r2SCAN gives C11b Ni<sub>2</sub>Ta a mass density of 12.80 g/cm³, an energy above the convex hull of competing phases of 4 meV atom⁻¹, an E<sub>coh</sub> of 6.07 eV per atom and a DOS at the Fermi level of 0.39 per eV per atom.
In the lab, NiSi (B31 (MnP type), Pnma) shows a density of 5.86 g/cm³. r2SCAN predicts that B20 NiSi (P213) has a mass density of 6.48 g/cm³, an energy above the convex hull of competing phases of 108 meV atom⁻¹, an E<sub>coh</sub> of 5.03 eV per atom and a DOS at the Fermi level of 0.30 per eV per atom.
r2SCAN gives ZrTi2O (Cmmm) a mass density of 5.69 g/cm³, an energy above the convex hull of competing phases of -33 meV atom⁻¹, an E<sub>coh</sub> of 6.03 eV per atom and a DOS at the Fermi level of 0.57 per eV per atom.
r2SCAN+rVV10 gives CuPt-ordered GaAs<sub>0.5</sub>P<sub>0.5</sub> a mass density of 4.79 g/cm³, an energy above the convex hull of competing phases of 10 meV atom⁻¹ and an E<sub>coh</sub> of 3.64 eV per atom.